Calculations on a Ga atom (bonded to 4 O; 2.43 Å from the defect) at interstitial H (charge -1; as a hydroxyl; nearest metals Zn at 2.3 Å, Ga at 2.4 Å, Ga at 2.4 Å, In at 2.8 Å and In at 2.9 Å) in amorphous phase of In-Ga-Zn-O with 2:2:1 cation stoichiometry with r²SCAN (remark: not checked against measurements; a learned potential made the glass; it may ionize in a larger cell; metals trap two of the electrons, and in HSE06 such forms are almost never as stable as charge +1; without the cell's charged background, about 0.2 eV higher per unit of positive charge; with the core hole its sign may differ) yield a Ga 1s binding energy shift without final-state effects, relative to the Ga average in the defect-free film of -0.07 eV and an initial-state contribution to the Ga 1s binding energy shift, referenced to the same atom with no defect present of -0.42 eV. With r²SCAN+rVV10, we obtain for nonpolar layered hexagonal GaN in which the layers are held flat, zinc substitutes for 12.5% of the cations and 4.17% of the nitrogen sites are left empty to compensate (zero stress, one Ga₄₂Zn₆N₄₆ special quasirandom structure (SQS)) an average effective coordination number of Ga of 3.6, an average first-shell bond length of Ga of 1.949 Å, an average effective coordination number of Zn of 3.3, an average first-shell bond length of Zn of 1.997 Å, an average effective coordination number of N of 3.7 and an average first-shell bond length of N of 1.952 Å. With r²SCAN+rVV10, we obtain for Me2NNH2 adsorbed on hydroxylated α-Al2O3(0001), with 15.3 bridging OH per nm² (coverage 0.73 × 10¹⁴ cm⁻², molecular state) (remark: not checked against measurements) an E_slab+ads − E_slab − E_ads,free of -0.86 eV. With GGA-PBEsol, we obtain for the Σ99 (557)[1-10] symmetric tilt grain boundary in diamond-cubic C (remark: not checked against measurements; a lower structure may exist) a work of separation into two free surfaces of 7.43 J/m2. Calculations on the second transition state in the aqueous oxidation of the Si-Si bond of SiH2(OH)-SiH2OH (a cluster model of silicon) by H2O2 (3 further explicit waters, etchant at 1 mol/L, multistep oxidation; at this point: 2 H transfers) with ωB97M-V/SMD//B3LYP-D4 yield a Si(central)–Si(leaving) Wiberg index of 0.91, an intrinsic atomic orbital partial charge on the central silicon atom of 0.87 e and an IAO charge on the leaving Si of 0.71 e. With r²SCAN+rVV10, we obtain for the etch step *RuO2 + *Cl → RuO2Cl(g) (the Ru is an adatom, and takes Cl from the terrace) on Ru(0001) with a terrace Cl coverage of 4.0 nm⁻² (surface unit cell of 1.01 nm²) (remark: not checked against measurements; a higher saddle may lie on the way; the open-shell product is less sure) an overall activation barrier including product desorption (maximum energy increase from any state to a subsequent one) of 5.36 eV. With HISS, we obtain for interstitial oxygen in amorphous In₂O₃ (at a site where it relaxes in charge state 0 to a peroxide ion, with O–In bonds of 2.21, 2.45 and 2.57 Å on one O and 2.18 and 2.23 Å on the other) (remark: a learned potential made the glass; not checked against measurements, and a related check on crystals missed; a single hole may be bound too weakly; one site in one model; a lower form of another sort isn't counted) an Ec − ε(−1/0) of 0.09 eV, an Ec − ε(−2/−1) of 1.48 eV, an ε(−1/0) − Ev of 2.84 eV and an ε(−2/−1) − Ev of 1.46 eV. With LC-ωPBE-D3(BJ)/SMD//B3LYP-D4, we obtain for Si-O bond breaking by aqueous F⁻/NH₄⁺ etchant in the Si(CH₃)(OH)₂-OSiH₃ cluster model of low-k carbon-doped oxide (associative route in 1 M pre-associated etchant with 3 extra explicit solvent waters) (remark: this method missed its lab check; the change with temperature is unreliable) a log10 of the Eyring rate constant per bond (s⁻¹) at 80 °C and 1 M preassociated etchant of 0.6. With HISS, we obtain for a Si dangling bond (backed by three Si, a centre of the Pb family) near the interface of SiO2 on Si0.75Ge0.25(110) strained to Si (0.7 Å into the Si0.75Ge0.25 from interface 2, total charge 0, reaction: Si• + H2 → Si-H + H) (remark: one path at one site in one model; the released atom ends up bonded, not free; the same calculation in HSE06 missed its lab check) an Ea (forward) of 1.09 eV, a reverse activation energy of 0.56 eV and an EFS − EIS of 0.54 eV. With r²SCAN, we obtain for an In atom (neighbours O at 2.13, 2.13, 2.14, 2.16, 2.22 and 2.44 Å; nearest metal Zn at 3.02 Å; 3.61 Å from the defect) at an O vacancy (charge +1; the missing O was bonded to 3 Ga; nearest metals Ga at 1.8 Å, Ga at 1.9 Å, Ga at 2.1 Å, Zn at 2.7 Å and Ga at 3.6 Å) in amorphous phase of In-Ga-Zn-O with 1:2:1 cation stoichiometry (remark: not checked against measurements; a learned potential made the glass; this method's Ga and In couplings were 30 to 70% too small in two measured radicals; the isotropic part lacks core polarization; this form is never the stable one in HSE06) a ¹¹⁵In Fermi contact hyperfine coupling of 48.3 MHz, a smallest-magnitude principal value of the ¹¹⁵In hyperfine tensor of 45.7 MHz, a principal value of A(¹¹⁵In) with the second-largest magnitude of 46.2 MHz and a ¹¹⁵In A-tensor principal value (largest by absolute value) of 53.0 MHz. Calculations on perovskite (SrTiO₃)_8 containing 7 substitutional Ca at Sr positions (single SQS, zero stress, space group Pm, pseudocubic axes a ≤ b ≤ c) with GGA-PBEsol (remark: the same calculation in r2SCAN+rVV10 missed its lab check; functionals disagree on how polar it is; the cell is polar, so this may be a frozen ferroelectric's response; omits the quantum motion that keeps real SrTiO3 non-polar) yield a soft TO mode frequency for E ∥ a of 54 cm^-1, a soft-mode frequency ωs in the b direction of 49 cm^-1, a soft-mode frequency (E ∥ c) of 49 cm^-1, a relative contribution of the soft mode to the lattice dielectric constant along a of 0.60, a Δε_soft/ε_ion along b of 0.89 and a soft-mode fraction of the ionic dielectric constant along c of 0.27. Calculations on a freestanding 0.77 nm (100) film of Ir (iridium) (Fm-3m, no. 225) (slab of 4 atomic layers, ordered Cl adlayer (6.7 atoms/nm²) on the top surface, 300 K, transport along [011]) with RPBE on rescaled r²SCAN geometries (remark: not checked against measurements) yield a ballistic electrical conductance per unit transverse length of 13.8 G₀/nm, a ballistic conductance per unit cross-sectional area of 1.37 ×10¹⁵ S/m², an area-normalized ballistic conductance relative to bulk of 0.688, a conductivity relative to bulk at the same constant relaxation time of 0.394 and a ballistic conductance relative to the clean film along the same crystal direction of 0.627. Calculations on the initial uptake of tetrakis(dimethylamido)hafnium after the inhibitor bis(dimethylamino)dimethylsilane (100 Pa; a full layer wherever it stays) on native tungsten oxide, modeled as amorphous WO₃ with 4.1 OH groups per nm², relative to amorphous HfO₂ with 6.7 OH groups per nm² (P_prec = 10 Pa) with transition-state theory on rev-vdW-DF2//r²SCAN+rVV10 (no better than guessing on published processes) (remark: this method missed its lab check on sticking probabilities; first steps on ideal surfaces, not a film's selectivity; one patch of a glass that a learned potential made; the limits are for a further step that takes 1 s or no time; this approach missed its lab check on selectivity; uptake on HfO2 is rough; uptake on oxidised W is rough) yield a lower-bound log₁₀ uptake-rate ratio, oxidised W/HfO₂, at 150 °C of -8.6, a lower-bound log₁₀ uptake-rate ratio, oxidised W/HfO₂, at 250 °C of -6.6, a lower-bound log₁₀ uptake-rate ratio, oxidised W/HfO₂, at 350 °C of -5.3, an upper end of the estimated range of log10 of the oxidized W to HfO₂ uptake rate ratio at 150 °C of -1.0, an upper end of the estimated range of log10 of the oxidized W to HfO₂ uptake rate ratio at 250 °C of -0.4 and an upper end of the estimated range of log10 of the oxidized W to HfO₂ uptake rate ratio at 350 °C of 0.0. Calculations on gas-phase ligand exchange between SiH₃N(CH₃)₂ and BCl₃ to form SiH₂ClN(CH₃)₂ and BHCl₂ with ωB97X-D3(BJ) yield a reaction entropy ΔSr (298 K, 1 bar) of 4.4 J/(mol K) and a zero-point vibrational energy contribution to the heat of reaction of 4.8 kJ/mol. With PBEsol + a wind-force scattering model, we obtain for the vacancy-mediated Ta self-diffusion jump in Ta₂Si (ditantalum silicide) (I4/mcm, no. 140) (d = 3.23 Å, Δ(x, y, z) = (0, -0.33, 0.5) in fractional coordinates) (remark: the same calculation in r2SCAN missed its lab check; its sign is often wrong in transition metals) an electromigration wind-force coefficient K, Z*_wind × ρ, with j parallel to the jump vector (negative = force in the direction of electron flow) of -120 uOhm cm. Calculations on the aqueous cleavage of the Ge-O bond of GeCl(OH)2-OGeH3 (a cluster model of GeO2) by H3PO4 (3 further explicit waters, etchant at 1 mol/L, associative path) with ωB97M-V/SMD//B3LYP-D4 (remark: this method missed its lab check; rough, as its top isn't a saddle) yield a Gibbs energy of activation at 25 °C taken as the largest increase from the reactants or any preceding minimum of 42.5 kJ/mol, a per-bond log10 TST rate (rate in s⁻¹) for 1 M etchant at T = 25 °C of 5.3 and a common logarithm of the per-bond second-order rate constant k2 in L mol⁻¹ s⁻¹ (Eyring theory, 25 °C, infinite dilution) of 5.3.